* bare (110) face of tungsten, HfCl4 adsorbed on a full inhibitor layer of phenol (bound by phenol → C6H5O* + ½ H2; 2.7 per nm²), less one molecule per cell,, lateral cell area: 1.48 nm²: rev-vdW-DF2//r2SCAN+rVV10 (remark: not checked against measurements) energy of molecular adsorption, with negative values meaning bound -2.30 eV